Calculated properties

Calculations on Ir2Pt2GeSi3 (Pm) (+2% uniaxial strain along [100]) with r2SCAN meta-GGA yield a d_max from Ir to its first coordination shell of 3.063 Å and a mean lateral strain ε_lat of -0.535 %.
Calculations on NiCo3Ir2 (C2/m) (-1.2% [001] uniaxial strain) with DFT (PBEsol) yield a d_max from Ir to its first coordination shell of 2.633 Å and a mean lateral strain ε_lat of 0.311 %.
Calculations on WRuIr2 (Pmm2) (-1% uniaxial strain along [001]) with DFT (PBEsol) yield a d_max from Ir to its first coordination shell of 2.782 Å and a mean lateral strain ε_lat of 0.243 %.
With DFT (PBEsol), we obtain for Ir4YSrC4 (F222) a d_max from Ir to its first coordination shell of 2.191 Å.
With r2SCAN meta-GGA, we obtain for PtIrW2 (Pmm2) (+3% [010] uniaxial strain) a d_max from Ir to its first coordination shell of 2.835 Å and a mean lateral strain ε_lat of -0.666 %.
Calculations on Ti2IrNiSi2 (Pmn21) (+1.5% biaxial strain in the (100) plane) with r2SCAN meta-GGA yield a d_max from Ir to its first coordination shell of 2.419 Å and a strain perpendicular to the (100) plane of -1.533 %.
With DFT (PBEsol), we obtain for CuIrF8 (Imm2) (-0.75% [100] uniaxial strain) a d_max from Ir to its first coordination shell of 1.928 Å and a mean lateral strain ε_lat of 0.204 %.
Calculations on IrRu2HfO8 (Pmmm) with DFT (PBE) yield a d_max from Ir to its first coordination shell of 2.027 Å.
Calculations on IrPt3Si4 (Pm) (-0.75% biaxial strain in the (001) plane) with DFT (PBE) yield a d_max from Ir to its first coordination shell of 2.967 Å and a strain perpendicular to the (001) plane of 0.676 %.
With DFT (PBEsol), we obtain for Co5Ir3 (Fmm2) (-1.2% (100) biaxial strain) a d_max from Ir to its first coordination shell of 2.622 Å and a strain perpendicular to the (100) plane of 0.864 %.
Calculations on MoIrO5 (Amm2) with r2SCAN meta-GGA yield a d_max from Ir to its first coordination shell of 2.056 Å.
With r2SCAN meta-GGA, we obtain for CoIrRuTa (Pmmm) (-1.5% (100) biaxial strain) a d_max from Ir to its first coordination shell of 2.696 Å and a strain perpendicular to the (100) plane of 1.634 %.
With DFT (PBEsol), we obtain for alpha-IrNa2O3 (-1.2% [010] uniaxial strain) a d_max from Ir to its first coordination shell of 2.041 Å and a mean lateral strain ε_lat of 0.362 %.
Calculations on IrRu3 (Pmm2) (+4.5% (001) biaxial strain) with DFT (PBE) yield a d_max from Ir to its first coordination shell of 2.851 Å and a strain perpendicular to the (001) plane of -2.536 %.
Calculations on IrW3Ti4Si8 (Pm) (+1% [010] uniaxial strain) with DFT (PBEsol) yield a d_max from Ir to its first coordination shell of 2.603 Å and a mean lateral strain ε_lat of -0.368 %.
With DFT (PBEsol), we obtain for Ru2IrNi (Pmm2) (+1% uniaxial strain along [100]) a d_max from Ir to its first coordination shell of 2.711 Å and a mean lateral strain ε_lat of -0.270 %.
Calculations on IrMnB2P2 (P1) (pressurized to 4 GPa) with DFT (PBEsol) (remark: doubtful: the cells may differ in a second way, such as a distortion that only some of them made, so their differences needn't come from the stated change) yield a d_max from Ir to its first coordination shell of 2.150 Å and a volumetric strain of -2.284 %.
With DFT (PBE), we obtain for NiIrGe2 (Pmn2_1) (+1% (001) biaxial strain) a d_max from Ir to its first coordination shell of 3.029 Å and a strain perpendicular to the (001) plane of -1.117 %.
With r2SCAN meta-GGA, we obtain for Ni6Ir2GeSi7 (Pm) (+0.5% (001) biaxial strain) a d_max from Ir to its first coordination shell of 2.887 Å and a strain perpendicular to the (001) plane of -0.512 %.
Calculations on IrCaS2O (Cmcm) (pressurized to 2.5 GPa) with r2SCAN meta-GGA yield a d_max from Ir to its first coordination shell of 2.338 Å and a volumetric strain of -2.591 %.
Calculations on Ir3TaO8 (Cmmm) with DFT (PBE) yield a d_max from Ir to its first coordination shell of 2.082 Å.
With DFT (PBE), we obtain for IrPt2 (Immm) (+2% biaxial strain in the (001) plane) a d_max from Ir to its first coordination shell of 2.855 Å and a strain perpendicular to the (001) plane of -1.627 %.
Calculations on Ni2IrFe (Pmm2) (+1.5% [010] uniaxial strain) with DFT (PBE) yield a d_max from Ir to its first coordination shell of 2.673 Å and a mean lateral strain ε_lat of -0.537 %.
With r2SCAN meta-GGA, we obtain for PdIrTi2Si4 (Pm) (-0.75% [010] uniaxial strain) a d_max from Ir to its first coordination shell of 2.658 Å and a mean lateral strain ε_lat of 0.349 %.